Calculated properties

the gas-phase abstraction Ir(EtCp)(cod) + H → Ir(cyclo[C(CH2CH2)CHCHCHCH])(cod) + H2, cod: 1,5-cyclooctadiene; r2SCAN-D4//ωB97X-D3(BJ) (remark: the same calculation in ωB97M-V missed its lab check on activation energies); Δ‡H at 298 K (doublet PES, referenced to separated reactants): 8.4 kJ/mol
amorphous Ta2O5 with 4.7 OH/nm², reaction O-H* + MoO2Cl2 → O-MoO2Cl* + HCl at a full inhibitor layer of trimethoxy(propyl)silane (bound by Si(nPr)(OMe)3 + H* → SiC5H13O2* + CH4O; 1.6 per nm²), less one molecule per cell,, supercell area of 1.27 nm²; r2SCAN+rVV10 (remark: not checked against measurements; one patch of a glass that a learned potential made; the slab has a lower form); E(separated products) − E(separated reactants): -0.16 eV
amorphous-phase SiO2, one CH4 molecule, lowest-energy solute site in one amorphous cell, centred 3.01 Å from the nearest atom of the solute-free host, minimum solute–host separation r(H–O) = 2.68 Å; rev-vdW-DF2 on r2SCAN+rVV10 geometries (remark: not checked against measurements; a learned potential made the glass); E(host + dissolved gas) − E(host) − E(free gas): -0.22 eV
amorphous indium gallium zinc oxide with an atomic ratio of In:Ga:Zn = 1:1:2, O atom (neighbours Ga at 1.86 Å (which has 4 O), Zn at 1.99 Å (4 O), In at 2.17 Å (4 O), Zn at 2.21 Å (5 O); 3.74 Å from the defect) at an O vacancy (charge 0; the missing O was bonded to 2 In and 2 Zn; nearest metals Zn at 1.7 Å, In at 1.8 Å, In at 2.5 Å, Zn at 2.6 Å and Zn at 3.5 Å), 1 eV broadening applied, energy calibrant: measured ZnO peak; LAK with a full core hole on r2SCAN geometries (remark: not checked against measurements; a learned potential made the glass); X-ray absorption cross section at the single peak of the oxygen K edge: 1.18 Mb
SiOCN (amorphous, 11 at% H, model formula Si40O40N18C10H14), one HCl molecule, one amorphous cell, at its Si7N2O5 ring bottleneck, nearest atom 1.75 Å from the center in the gas-free matrix, minimum penetrant–matrix distance H–O 1.84 Å; PBE0-D3(BJ) on r2SCAN+rVV10 geometries (remark: not checked against measurements; the glass is a bond-switching model; for the intact gas, which may also react with the glass); E_TS − E_gas for permeation (TS: highest point of the easiest path through the glass, gas: free-gas reference state): 2.61 eV; migration barrier from the lowest-energy site to the highest saddle point on the most favorable path through the glass: 3.19 eV
a-SiO2/(010) β-Ga2O3 heterostructure, O atom (bonded to 2 Si at 1.61 Å with an angle of 127°; 6.2 Å into the amorphous SiO2 from the interface) in a stack; HSE06 ΔSCF (remark: atoms' shifts narrowly missed their lab check; one small model of the interface; includes this model's interface dipole); ΔBE of O 1s (reference: mean line inside β-Ga2O3): 0.78 eV
reaction MoO2Br2* + SiH3* → MoO2Br* + SiH3Br* on Si-terminated hexagonal MoSi2(10-11); r2SCAN+rVV10//rev-vdW-DF2 (remark: this method puts whole depositions too far uphill); ΔE of reaction with adsorbates at infinite separation: 0.80 eV
the aqueous cleavage of the Si-Si bond of Si(SiH3)2F-SiH3 (a cluster model of silicon) by HF2⁻, 3 further explicit waters, etchant at 1 mol/L, associative path; ωB97M-V/SMD//B3LYP-D4 (remark: this method missed its lab check); Gibbs free energy of the reactant complex relative to the separated reactants at 25 °C: 13.3 kJ/mol; free energy of the adduct intermediate relative to the isolated reactants at 25 °C: 13.1 kJ/mol; Gibbs energy of the second transition state relative to the separated reactants (Si-F forms, Si-Si breaks and 2 H transfers, 25 °C): 72.9 kJ/mol; Gibbs free energy of the product complex relative to the separated reactants at 25 °C: -107.8 kJ/mol
an extra Cu atom in amorphous HfAl2O5, charge -1, mean over cells' lowest sites; r²SCAN (remark: this method missed its lab check; a learned potential made the glass); NN distance around Cu: 2.09 Å
gas-phase DEA reaction IrClBr + e⁻ → IrCl + Br⁻; r2SCAN-D4//ωB97X-D3(BJ) (remark: not checked against measurements); 0 K thermochemical limit for the reaction: 0.36 eV
an isolated pair of neutral In and Ba atoms, lowest electronic state found, relative to the separate atoms; scalar-relativistic MP2 (remark: not checked against measurements); E_int at R = 0.45 Å: 4950.9 eV; E_int at R = 0.5 Å: 3651.1 eV; E_int at R = 0.6 Å: 2037.2 eV; E_int at R = 0.7 Å: 1203.8 eV; E_int at R = 0.8 Å: 763.2 eV; E_int at R = 0.9 Å: 483.7 eV
elemental silver (#225), point defect Ru_Ag; r²SCAN; local magnetic moment on the solute atom: 1.6 Bohr magnetons; defect-induced magnetic moment change ΔM: 1.5 Bohr magnetons